Computed values

Mo2RhC (P63/mmc) by MACE-MPA-0 (machine-learned potential) → isotropic shear modulus μ (Hill approximation) 83.82 GPa, E_VRH 221.3 GPa, single-crystal elastic constant C11 280.8 GPa, single-crystal elastic constant C12 124.9 GPa, single-crystal elastic constant C13 183.8 GPa, single-crystal elastic constant C33 340.1 GPa